Computed values

Formula; Space group; Method; Remark; Magnetic moment [μB per atom]
In17Al18BiP36; Pm, monoclinic; r2SCANh; -; 0.00
CaMoO4; I41/amd, tetragonal; r²SCAN; -; 0.00
ordered HgSe0.5S0.5; P3121, trigonal; r²SCAN; -; 0.00
Co2RuPb3; Pmma; r²SCAN; -; 0.73
Cu24RhTi3Mo4Se32; I-42m; r²SCAN; the magnetic order is undecided; 0.02
Zn2SiSe4; I-42m, tetragonal; r²SCAN; -; 0.00
Zn8Ta7NbO28; Cm, monoclinic; r2SCANh; -; 0.00
ScHfSn; P4/nmm, tetragonal; LDA; -; 0.00
Ca2Mg(BO3)2; C2/m, monoclinic; HSE; -; 0.00
CuIn; Pnma; r²SCAN; -; 0.00
Zn5TeSe4; I-4; LDA; -; 0.00
LaMg6Ge2; P4/mmm, tetragonal; r²SCAN; -; 0.00